Al(C$_{2}$H$_{5}$)(iPr-amd) adsorbed on Al-terminated NiAl(100), iPr-amd: N,N'-diisopropylacetamidinate by rev-vdW-DF2 → work function change upon adsorption at one adsorbate per 1.49 nm² -0.70 eV, highest harmonic wavenumber of the adsorbate 3058 cm^-1
Ru(EtCp)2 adsorbed on bare W(110), coverage 0.88 per nm², intact by r2SCAN+rVV10 (remark: partly dissociated, with a bond stretched by over 18%) → adsorption-induced work function change -1.47 eV
Cu(hfac)(cod) adsorbed on Al-terminated θ-CuAl2(001) precovered with 15.9 Al per nm², 1.83 nm² cell, cod: 1,5-cyclooctadiene, hfac: hexafluoroacetylacetonate by rev-vdW-DF2 (remark: the surface itself rearranges) → work function change upon adsorption, ΔΦ -0.25 eV, highest harmonic wavenumber of the adsorbate 3097 cm^-1